Calculated properties

Task: estimate the PET-MAD-S 1.6 (machine-learned potential) result for tetragonal La2PdCuSb4 (P-4m2, #115) ((001) in-plane biaxial strain of +1.5%).
Answer: energy relative to the unstrained cell 2.875 meV/atom and mean in-plane stress, positive in tension 1.230 GPa